[r²SCAN with HSE06 band edges] Th2O(PO4)2 (Cmce), substitutional Zr impurity at the Th site, in the growth that favours it most: defect formation energy ΔHD,q (q = 0, EF = EV) = 0.65 eV, defect formation energy ΔHD,q (q = -1, EF = EV) = 6.59 eV, defect formation energy ΔHD,q (q = -2, EF = EV) = 13.59 eV
[r²SCAN+rVV10] příbramite (CuSbSe2), (102)-oriented surface, Se-terminated, with 2 Cu beneath: specific surface energy = 0.48 J/m²
[DD-RSH-CAM] Mg2NbN3 (C2/c), interstitial H: ε(+1/−1) − Ev = 2.35 eV, Ec − ε(+1/−1) = 0.44 eV
[r²SCAN with HSE06 band edges] orthorhombic MgSiN2, Si on the Mg site, in the growth that favours it most: defect formation energy ΔHD,q (q = +2, EF = EV) = -3.89 eV, defect formation energy ΔHD,q (q = +1, EF = EV) = 0.16 eV, defect formation energy ΔHD,q (q = 0, EF = EV) = 3.83 eV, defect formation energy ΔHD,q (q = -1, EF = EV) = 8.62 eV, defect formation energy ΔHD,q (q = -2, EF = EV) = 13.62 eV, defect formation energy ΔHD,q (q = -3, EF = EV) = 19.53 eV
[DFT-r2SCAN] Cd2GeP4 (Pnma), (100)-oriented surface, Cd2GeP2-terminated, with 2 P beneath: specific surface energy = 0.61 J/m²
[DD-RSH-CAM] AgCd2AlO4 (I-42m), Ag vacancy (remark: further charges may be stable): ε(0/−1) − Ev = 1.23 eV, Ec − ε(0/−1) = 1.22 eV
[DFT-HSE06] B-Nb2O5 (C2/c), (100) surface, ending in O over Nb, from the bulk band edges: conduction band minimum below the vacuum level = 4.64 eV [observed: Nb2O5 (phase not stated): electron affinity 4.25 eV]
[r²SCAN with HSE06 band edges] CaSnO3 (R-3), interstitial Sn, in the growth that favours it most (remark: further charges may be stable): formation energy ΔEf with the Fermi level at the center of the bandgap = 2.22 eV
[DFT-r2SCAN] Ti6O2N (P-31m): minimum titanium–nitrogen bond distance d_min = 2.06 angstrom, minimum titanium–oxygen bond distance d_min = 2.11 angstrom
[r²SCAN with HSE06 band edges] NbO2 (P2_1/c), interstitial H: ε(+1/−1) − Ev = 0.99 eV, Ec − ε(+1/−1) = 0.19 eV
[r²SCAN+rVV10] AgVP2S6 (P2/c), (100)-oriented surface, S-terminated, with 2 S beneath, from the bulk band edges: ionization potential (IP) = 6.11 eV
[DFT-r2SCAN] Zr2Si (I4/mcm), As in dilute solid solution (remark: it replaces Si; with a chemical potential of -2.48 eV for the replaced atom): solution enthalpy referenced to the pure solute element = -3.26 eV
[r²SCAN with HSE06 band edges] Ba3(AsO4)2 (R-3m), As vacancy, in the growth that favours it most: formation energy ΔEf with the Fermi level at the center of the bandgap = 3.97 eV
[DFT-r2SCAN] MnCo (Pm-3m), (111) surface, ending in Mn over Co: vacuum work function = 3.70 eV
[DFT-r2SCAN] LaB2C2 (P4/mbm), dilute N solute on C's site: ΔH_soln (at solute saturation) = 1.16 eV, volume change ΔV = -2.9 Å³ per solute atom, E_bind of the solute with its most strongly bound neighboring vacancy = 1.53 eV
[DFT-r2SCAN] Rh6Sn4B (P6_3/mmc), (0001)-oriented surface, terminated by half a layer of Sn, with 3 Rh beneath: vacuum work function = 4.65 eV
[DFT-HSE06] zinc blende GaP, diffusion of interstitial Cr, +1 charge state, unpaired electrons: 5: migration energy for three-dimensional diffusion = 0.75 eV
[DFT-r2SCAN] Li3RhH6 (Pnma), (001)-oriented surface, H-terminated, with Li, 2 H and Rh beneath, from the bulk band edges: ionization potential (IP) = 5.87 eV
[r²SCAN+rVV10 with HSE06 band edges] DyPSe3S (P-1), F on S's site, in the growth that favours it most: formation energy ΔEf with the Fermi level at the center of the bandgap = 1.49 eV
[DFT-r2SCAN] Hf2Si (I4/mcm), Ta in dilute solid solution (remark: it replaces Hf; with a chemical potential of -0.52 eV for the replaced atom): solution enthalpy referenced to the pure solute element = -0.27 eV
[DFT-HSE06] Cu0.625Ag0.375GaSe2 (I-42d), random alloy: theoretical E_gap = 1.30 eV
[r²SCAN with HSE06 band edges] Ba5Bi2O10 (Cc), substitutional N impurity at the O site, site 4a at 0.32 0.07 0.13, in equilibrium with the phases into which the crystal would decompose: formation energy ΔEf with the Fermi level at the center of the bandgap = 4.43 eV
[DFT-r2SCAN] BaAgSF (P4/nmm), (101)-oriented surface, Ba-terminated, with AgF beneath: specific surface energy = 0.65 J/m²
[DFT-r2SCAN] HfZrO4 (Pc), defect pair of a substitutional Y impurity at the Zr site and a substitutional La impurity at the Zr site, an ordered alloy: metastable ε(0/−1) − Ev = 0.15 eV, metastable ε(−1/−2) − Ev = 0.34 eV
[r²SCAN+rVV10] BaScP (P4/nmm): total magnetic moment per atom = 0.03 μB/atom
[r²SCAN+rVV10 with HSE06 band edges] Y2TeSe2 (Immm), Te on the Se site: unpaired electron number in the q = +1 state = 1, unpaired electron number in the q = 0 state = 0.00
[DFT-r2SCAN] bixbyite In2O3 (Ia-3), defect pair of a substitutional Mo impurity at the In site and a substitutional C impurity at the O site (remark: a level of C_O–Mo_In may be missing): E_rel (lowest found at r = 3.83 Å, q = +1, zero at the nearest pair) = 1.84 eV, E_rel (lowest found at r = 4.03 Å, q = +1, zero at the nearest pair) = 2.14 eV, E_rel (lowest found at r = 4.28 Å, q = +1, zero at the nearest pair) = 2.30 eV, E_rel (lowest found at r = 4.3 Å, q = +1, zero at the nearest pair) = 2.52 eV, E_rel (lowest found at r = 4.31 Å, q = +1, zero at the nearest pair) = 1.91 eV, E_rel (lowest found at r = 4.34 Å, q = +1, zero at the nearest pair) = 1.90 eV
[r²SCAN+U] Ni2SiO4 spinel, (100)-oriented surface, terminated by half a layer of Ni2O4, with Si, Ni2O4, Si, Ni2O4, Si, Ni2O4 and Si beneath: local magnetic moment of the topmost Ni atoms = 1.53 μ_B
[r²SCAN+U] Ni2V2O7 (C2/m), (010)-oriented surface, Ni-terminated, with 2 O beneath: local magnetic moment of the topmost Ni atoms = 1.59 μ_B
[r²SCAN with HSE06 band edges] ilmenite-type CuVO3 (R-3), substitutional C impurity at the O site, in the growth that favours it most: formation energy ΔEf with the Fermi level at the center of the bandgap = 5.26 eV
[DFT-HSE06] α-quartz GeO2, diffusion of interstitial Li, +1 charge state (remark: this method missed its lab check): E_mig for diffusion along [0 0 1] = 0.19 eV
[DFT-r2SCAN] alpha-Al2O3 (R-3c), defect pair of the Al vacancy and a substitutional F impurity at the O site (remark: v_Al can rearrange into a lower defect): Eb for (F_O-V_Al)⁰ formed from F_O⁺¹ + V_Al⁻¹ (energy released on pairing) = 1.53 eV, Eb for (F_O-V_Al)⁻¹ formed from F_O⁺¹ + V_Al⁻² (energy released on pairing) = 1.70 eV, Eb for (F_O-V_Al)⁻² formed from F_O⁺¹ + V_Al⁻³ (energy released on pairing) = 1.84 eV